First-principles data

## InNbB<sub>2</sub>O<sub>6</sub> in Pmn2<sub>1</sub>, n-type conduction
HSE06 with spin–orbit coupling results
(PF/τ)_max (300 K): 11 ×10¹⁰ W/(m K² s)
(PF/τ)_max (600 K): 32 ×10¹⁰ W/(m K² s)
(PF/τ)_max (900 K): 52 ×10¹⁰ W/(m K² s)

## SrZn2P2 in P-3m1, electrons
r²SCAN with spin–orbit coupling results
remark: The undoped crystal's own electrons and holes change the coefficient by 10 μV/K or more up to 10¹⁸ per cm³ at 900 K, and the second set's often at heavier doping and lower temperature too. Those values hang on the gap, and on giving electrons and holes the same relaxation time. r2SCAN usually makes a gap too narrow. HSE06 gives these bands a gap of 1.45 eV
maximum S²σ/τ at room temperature for abs(S) ≥ 100 μV/K: 20 ×10¹⁰ W/(m K² s)